diffusion of the Al self-interstitial along the coincidence interface of RuAl(110) with Si-terminated 3C-SiC(111), lattices matched 13:20 by surface cells, in-plane rotation 16.1°, SiC lattice strained to fit by 0.8% and -1.3% by r²SCAN (remark: this method missed its lab check; an idealized interface; the defect's lowest form includes an antisite, and might come apart) → segregation energy from the same defect in bulk RuAl (negative if bound) -3.20 eV